an O vacancy holding one H in amorphous In-Sn oxide (In:Sn = 9:1), charge -1, with H bonded to In at 1.90 Å, In at 2.01 Å, and 2.57 Å from the nearest O / r2SCAN (remark: a learned potential made the glass; this method's wavenumbers just missed their lab check) / highest-frequency H vibrational mode (harmonic) 1283 cm^-1 / Bader charge on H -0.46 e
monoclinic HfO2, Y-Nb pair (Y_Hf–Nb_Hf), lowest-energy structure taken separately for each charge / HSE06 (remark: the supercell may bias an open shell's anisotropy; not checked against measurements) / ΔE_form at ε_vol = -1.5% (hydrostatic), q = +1, EF at VBM 49 meV / ΔE_form at ε_vol = +1.5% (hydrostatic), q = +1, EF at VBM -77 meV / ΔE_form (-2% biaxial strain, (001) plane, q = +1, EF at VBM) 51 meV / ΔE_form (+2% biaxial strain, (001) plane, q = +1, EF at VBM) -139 meV / change in defect formation energy at -1% strain under uniaxial stress along [100], charge state +1, Fermi level at the VBM 3 meV / change in defect formation energy at +1% strain under uniaxial stress along [100], charge state +1, Fermi level at the VBM -13 meV
the reaction cyclo[CH2CH2CH2CH2CH2]* → cyclo[CH2CH2CH2CH2CH]* + H* on Al/Cu-terminated η2-CuAl(001) (axes b < c < a) / r²SCAN+rVV10//rev-vdW-DF2 (remark: not checked against measurements) / energy change of the surface reaction, each species adsorbed on its own -0.02 eV
polar Pca2_1 HfO2(001) slab between the (110) faces of two molybdenum electrodes shorted together, 8 cation planes thick, bcc Mo strained to fit the film, abrupt single-domain model, polarization counted from cubic fluorite, with 1/2 H added for each outermost cation at its top interface, polarized toward the top interface / r²SCAN+rVV10 (remark: not checked against measurements; includes any change in the interface's reconstruction) / change in total energy upon H addition to the stoichiometric interface, vs. H2 at 0 K, uncorrected -0.70 eV per H added
cubic AlAs (aluminum arsenide) (F-43m), under [210] uniaxial tensile stress / RPBE / true stress σ at a tensile strain of 27.5% 14.2 GPa / true stress σ at a tensile strain of 28.7% 14.1 GPa / true stress σ at a tensile strain of 30% 13.7 GPa
bare Ru(0001), band of the in-plane vibration of H bonded to three Ru (2 modes per cell) at the reacting site after the step Me* → CH2* + H* (earlier: Me is adsorbed alone), 1.0 nm² cell / r²SCAN+rVV10 (remark: not checked against measurements; the product may have lower forms) / IR intensity per cell with the field normal to the surface 0.1 km/mol
thermal ALD of CuAl2 on Al/Cu-terminated θ-CuAl2(101) from Cu(dmap)2, then Al(C2H5)3, doses: 10 Pa for 2 s then 100 Pa for 10 s, with 5 s purges, dmap: 1-dimethylamino-2-propoxide / a mean-field microkinetic model on r²SCAN+rVV10//rev-vdW-DF2 (worse than guessing on published processes) (remark: this model missed its lab check; the precursor already loosens a ligand as it lands; the model has no sink for the precursor's carbon, so any that stays limits growth; saturation is unsure, as dense layers rebuild the surface; no growth of CuAl2, with solid C favoured; that may be false, as this functional puts deposition too far uphill) / net Al atom uptake per ALD cycle at 100 °C 0.00 atoms/nm² / net Cu atom uptake per ALD cycle at 100 °C 0.00 atoms/nm² / net Al atom uptake per ALD cycle at 200 °C 0.00 atoms/nm² / net Cu atom uptake per ALD cycle at 200 °C 0.00 atoms/nm² / net Al atom uptake per ALD cycle at 300 °C 0.00 atoms/nm² / net Cu atom uptake per ALD cycle at 300 °C 0.00 atoms/nm²
amorphous In-Ga-Zn oxide (In:Ga:Zn = 2:3:1), O atom (bonded to 2 In and 1 Ga; 2.57 Å from the defect) at an O vacancy with one H 5.5 Å away (charge +1; as H on metal; the missing O was bonded to 1 In and 2 Ga; the metals nearest to the vacant site are Ga at 1.8 Å, Ga at 2.1 Å, In at 2.3 Å, Ga at 2.8 Å and Ga at 3.3 Å) / r2SCAN (remark: such values missed their lab check; a learned potential made the glass) / NQCC C_Q for ¹⁷O 4.07 MHz / electric-field-gradient (EFG) asymmetry η 0.41
sinoite (N2OSi2), Mn dopant on a Si site (Mn_Si), spin magnetic moments of 2 and 3 μB in charge states +1 and 0, respectively / HISS (remark: such values missed their lab check) / ΔE_rel at q = +1, initial geometry q = 0 1.02 eV / Huang–Rhys factor in charge state +1, starting from the geometry of charge state 0 18 / accepting-mode phonon energy ħΩ for charge state +1, along the +1/0 configuration coordinate 49 meV / ΔE_rel at q = 0, initial geometry q = +1 1.10 eV / Huang–Rhys factor in charge state 0, starting from the geometry of charge state +1 19 / accepting-mode phonon energy ħΩ for charge state 0, along the +1/0 configuration coordinate 50 meV
Si vacancy near the SiO2/Si0.75Ge0.25(110) interface (Si0.75Ge0.25 strained to Si), Si0.75Ge0.25 side of interface 1, d = 6.7 Å, NN = 2 Ge + 2 Si / r2SCAN (remark: one site in one model; one charge is only metastable; the same calculation in HSE06 missed its lab check) / defect transition level (+1/0) above EV of Si0.75Ge0.25 -0.37 eV / defect transition level (-1/-2) above EV of Si0.75Ge0.25 0.62 eV / defect transition level (-2/-3) above EV of Si0.75Ge0.25 1.02 eV
bare θ-TaN(0001), ending in Ta, surface Ta atom (bonded to 3 N and H, and to C and Si of the adsorbate; level with the adsorbate-free surface's top heavy atom; one of 2 alike) beside reacted SiMe3Cl (split into C2H6Si (on Ta), CH3 (on Ta) and Cl (on Ta)), 1.12 nm⁻² coverage / RPBE ΔSCF on r²SCAN+rVV10 geometries (remark: its lab check passed, but had no case like this; the surface is metastable, as it has a lower form; its calibration, in a metal, may not carry over; other products may be lower) / Ta 4f7/2 core-level binding energy relative to EF (calibrated against one experimental peak) 22.69 eV
bare Ta(110) slab, C atom (in C2H5N; bonded to 2 H and N, and to 2 Ta of the surface) of reacted SiMe2(NMe2)2 (split into C4H12NSi (on Ta), C2H5N (on Ta) and H (on Ta)), 0.81 nm⁻² coverage / r²SCAN ΔSCF on r²SCAN+rVV10 geometries (remark: not checked against measurements; other products may be lower) / C 1s CLS (reference: C bonded to 3 H and N in gaseous BDMADMS, adsorbate-free surface WF added) -1.34 eV / initial-state part of the C 1s shift (relative to C bonded to 3 H and N in gaseous SiMe2(NMe2)2, after adding the adsorbate-free surface's work function) 2.00 eV / final-state (screening) part of the C 1s shift (relative to C bonded to 3 H and N in gaseous SiMe2(NMe2)2, after adding the adsorbate-free surface's work function) -3.34 eV